{"formula": "rock-salt PbTe", "sg": "Fm-3m", "case": "Re substituting for Pb, 3.7% Re", "xc": "r²SCAN", "remark": "doubtful: the moment doesn't fit the electron count, so bands are partly filled on this k-mesh", "cell spin magnetic moment [μ_B]": 1.43, "maximum spin magnetic moment on a single atom [μ_B]": 1.100}
{"formula": "MnPd8", "sg": "I4/mmm", "case": "(110) surface, 11.6 Å film", "xc": "r²SCAN", "remark": "doubtful", "work function φ [eV]": 4.95}
{"formula": "Ta3Mo5", "sg": "P4/mmm", "case": "neutral Mo vacancy (next to 2 Mo and 6 Ta), 32-atom cell, Ta-rich", "xc": "r²SCAN", "E_form [eV]": 3.46}
{"formula": "ScCo2NiC", "sg": "P4/mmm, No. 123", "case": "neutral Co_Ni defect, 30-atom simulation cell, with respect to the elemental phases", "xc": "DFT-LDA", "remark": "doubtful: it includes the strain energy of another functional's geometry", "E_form [eV]": -0.10}
{"formula": "(10-10) Zr3PdAu2Zn3 surface", "sg": "P-62m, No. 189", "case": "film thickness 12.9 Å", "xc": "GGA-PBEsol", "mean density of states in a window of roughly ±0.2 eV centred on EF [states/eV per atom]": 0.868}
{"formula": "In5GaAl3As9", "sg": "P1, No. 1", "case": "middle dopant pair", "xc": "HSE", "remark": "doubtful: the reference from which the result counts may be unsound", "defect pairing energy (negative when pairing is favourable) [eV]": 0.086}
{"formula": "rock-salt SnSe", "sg": "Fm-3m", "case": "Nb substituting for Sn, 6.25% Nb", "xc": "optB88-vdW", "remark": "doubtful: the moment doesn't fit the electron count, so bands are partly filled on this k-mesh", "cell spin magnetic moment [μ_B]": 2.502, "maximum spin magnetic moment on a single atom [μ_B]": 1.872}
{"formula": "(100) Zr4NbN4 surface", "sg": "I4/m, No. 87", "case": "film thickness 14.1 Å", "xc": "HSE", "mean density of states in a window of roughly ±0.2 eV centred on EF [states/eV per atom]": 0.276}
{"formula": "Ga4Al2N3P3", "sg": "R3, No. 146", "case": "neutral V_Ga defect (next to 3 N and 1 P), supercell size: 24 atoms", "xc": "r²SCAN", "average outward movement of the atoms coordinating the defect site [Å]": 0.410, "max. displacement of host atoms [Å]": 0.636}
{"formula": "(100) Ti2Zn5Si surface", "sg": "Pbam, No. 55", "case": "film thickness 10.9 Å", "xc": "HSE", "calculated band gap Eg [eV]": 0.00}
{"formula": "KNa2BiBr6", "sg": "R3", "case": "neutral K interstitial, 30-atom cell, from the pure elements", "xc": "GGA-PBEsol", "E_form [eV]": -0.59}
{"formula": "(110) Fe5PtPdNi3 surface", "sg": "P4mm, No. 99", "case": "film thickness 7.3 Å", "xc": "GGA-PBEsol", "total magnetic moment per atom [μB/atom]": 1.70}